Calculated properties

With DFT (r2SCAN), we obtain for an IrSn/β-Ga2O3(100) stack an interfacial energy σ of 1.21 J m-2.
Calculations on NbS on ZnO(0001) with DFT (r2SCAN) yield an interfacial energy σ of 0.15 J m-2.
Calculations on a TaIr/Si(110) stack with DFT (r2SCAN) yield an interfacial energy σ of 0.52 J m-2.
Calculations on YGa2 on ZnSe(001) with DFT (r2SCAN) yield an interfacial energy σ of -0.32 J m-2.
With DFT (r2SCAN), we obtain for an Er/ZnSe(110) stack an interfacial energy σ of -4.44 J m-2.
With DFT (r2SCAN), we obtain for a Tb/BAs(001) stack an interfacial energy σ of -1.53 J m-2.
Calculations on a VPd3/InGaAs2(001) stack with DFT (r2SCAN) yield an interfacial energy σ of 0.52 J m-2.
Calculations on MoSi2 on Si(001), with segregated Zr with DFT (r2SCAN) yield an interfacial energy σ of 1.41 J m-2.
Calculations on a TaPd2/GaN(10-10) stack with DFT (r2SCAN) yield an interfacial energy σ of 1.35 J m-2.
Calculations on a Mg2Au/3C-SiC(110) stack with DFT (r2SCAN) yield an interfacial energy σ of 2.16 J m-2.
Calculations on a MgAu/3C-SiC(100) stack with DFT (r2SCAN) yield an interfacial energy σ of 1.71 J m-2.
With DFT (r2SCAN), we obtain for a Mg/AlN(000-1) stack an interfacial energy σ of 1.42 J m-2.
With DFT (r2SCAN), we obtain for an ErH2/3C-SiC(100) stack an interfacial energy σ of 1.96 J m-2.
Calculations on a Hf3Si2/Si(111) stack, with Er segregated at the interface with DFT (r2SCAN) yield an interfacial energy σ of 0.50 J m-2.
With DFT (r2SCAN), we obtain for an YSe/O-terminated diamond(111) stack an interfacial energy σ of -5.76 J m-2.
With DFT (r2SCAN), we obtain for an ErSi/O-terminated diamond(110) stack an interfacial energy σ of -3.45 J m-2.
Calculations on a Hf5Si3/Si(100) stack, with Cl segregated at the interface with DFT (r2SCAN) yield an interfacial energy σ of 0.83 J m-2.
With DFT (r2SCAN), we obtain for a V2C/ZnS(001) stack an interfacial energy σ of 1.13 J m-2.
With DFT (r2SCAN), we obtain for a Zr2Rh/Si(111) stack an interfacial energy σ of -0.49 J m-2.
Calculations on a Bi/AlGaSb2(001) stack with DFT (r2SCAN) yield an interfacial energy σ of 0.49 J m-2.
Calculations on a MoSi2/Si(100) stack, with Cl segregated at the interface with DFT (r2SCAN) yield an interfacial energy σ of 1.63 J m-2.
With DFT (r2SCAN), we obtain for MoNi4 on Si(110) an interfacial energy σ of -1.42 J m-2.
Calculations on a ZrPt3/O-terminated diamond(100) stack with DFT (r2SCAN) yield an interfacial energy σ of -2.46 J m-2.
With DFT (r2SCAN), we obtain for a Ta5Si3/Si(100) stack, with Sn segregated at the interface an interfacial energy σ of 1.64 J m-2.
Calculations on a VIr/H-terminated diamond(110) stack with DFT (r2SCAN) yield an interfacial energy σ of 2.13 J m-2.
With DFT (r2SCAN), we obtain for CoSi2 on SiGe(110) an interfacial energy σ of 1.14 J m-2.
With DFT (r2SCAN), we obtain for a TiB/GaP(100) stack an interfacial energy σ of 1.06 J m-2.
With DFT (r2SCAN), we obtain for PdSn3 on InP(001) an interfacial energy σ of 0.74 J m-2.
Calculations on a Rh2Sn/AlGaAs2(001) stack with DFT (r2SCAN) yield an interfacial energy σ of 0.46 J m-2.
Calculations on a ScRh3/Ge(111) stack with DFT (r2SCAN) yield an interfacial energy σ of -0.22 J m-2.
With DFT (r2SCAN), we obtain for NiSi2 on Si(001), with segregated C an interfacial energy σ of 0.93 J m-2.
Calculations on a Pd3Sn/4H-SiC(0001) stack with DFT (r2SCAN) yield an interfacial energy σ of 0.95 J m-2.